Simulation summary

a Ge-site vacancy close to the SiO₂/Si₀.₂₅Ge₀.₇₅(001) interface with relaxed Si₀.₂₅Ge₀.₇₅ (2.1 Å into the Si0.25Ge0.75 from interface 2, at a site bonded to 2 Ge + 2 Si) was studied in TASK (remark: one site in one model; shallow levels aren't counted; the carrier is trapped on other atoms nearby), where its preferred charge state in the p-type limit (Fermi level at the Si₀.₂₅Ge₀.₇₅ VBM) equals 0.00 e and its favored charge state under n-type-limit conditions, E_F = E_C of Si₀.₂₅Ge₀.₇₅ equals -2 e.